Simulation summary

HSE predicts that the (110) surface of Mg2TaN3 (C2/c) (9.9 Å film) has an ionization potential (IP) of 4.9 eV. BEEF-vdW gives LuFe4B (P6/mmm) a DOS within ~0.4 eV of E_F of 0.772 states/eV per atom, a spin polarization around the Fermi energy of -27.07 % and a largest local spin magnetic moment μ_spin of 2.322 μ_B. HSE06+D3 gives an atomically thin sheet of TeO3 (C2/m) (3 layers) an avg. NN distance r_NN of 1.931 Å, a separation of the outermost nuclei along the surface normal of 11.95 Å and an average interlayer spacing of 4.902 Å. HSE predicts that YLu2AlLa12O4 (Pmm2) has a theoretical E_gap of 0.0 eV. r2SCAN+rVV10 gives the (010) surface of GaAl4As2Sb3 (Cm) (4.2 Å film) a theoretical lowest direct band-gap energy E_dir of 1.845 eV. SevenNet-0 (machine-learned potential) predicts that Nb substituting for Ti (site 1 of 2) in Ti3GeO8 (P-4m2) (1 in 12) has a substitution energy of 1.5 eV. GGA-PBEsol gives the point defect Cd_Al in AlNbO4 (I4_1md) (1 in 6) (remark: doubtful: the moment doesn't fit the electron count, so bands are partly filled on this k-mesh) a total spin magnetic moment of the cell of 0.726 μ_B and a largest local spin magnetic moment μ_spin of 0.196 μ_B. PET-MAD-S 1.6 (machine-learned potential) gives Mg8Pt4Pd2ZnIn (P2/m) a formation energy from the elements of -0.7 eV atom⁻¹. HSE predicts that the point defect Mo_Al (site 3 of 3) in WAl5 (P6_322) (1 in 30) has a DOS within ~0.4 eV of E_F of 0.215 states/eV per atom. HSE gives MnPt6Zn5 (Cmmm) (remark: not the ground state) a DOS within ~0.4 eV of E_F of 0.192 states/eV per atom, a spin polarization around the Fermi energy of -3.18 % and a largest local spin magnetic moment μ_spin of 4.308 μ_B. GGA-PBEsol gives Y2Pt3CuGe4 (P-4m2) a DOS within ~0.4 eV of E_F of 0.427 states/eV per atom. r2SCAN-L gives an atomically thin sheet of TiSbSe4 (C2/m) (3 layers) a theoretical E_gap of 0.0 eV. PET-OMat-S (machine-learned potential) gives Mn2Fe3Ni2 (C2/m) (remark: not the ground state) a Voigt–Reuss–Hill shear modulus of 68.54 GPa, a modulus of elasticity (Hill average) of 159.8 GPa, a ν_VRH of 0.166, a speed of sound (longitudinal, polycrystalline) of 4.518 km s⁻¹, a speed of sound (shear waves, polycrystal) of 2.859 km s⁻¹ and a Debye temperature derived from elastic moduli of 418.9 K. r2SCAN+rVV10 gives the neutral point defect Cd_As (8-fold site) in CsMg2Cd2As3 (Pmmm) (32-atom cell, from the pure elements) (remark: doubtful: it includes the strain energy of another functional's geometry) a formation energy of 2.7 eV. GGA-PBEsol gives the (100) surface of MgCdSSe (Pmn21) (10.4 Å film) a CBM depth below vacuum of 3.9 eV. GW (G0W0 from r2SCAN) predicts that In7P3As4 (Imm2) has a theoretical largest spacing between adjacent energy levels near the Fermi level of 0.683 eV and a theoretical gap between the highest occupied and lowest unoccupied levels of 0.683 eV.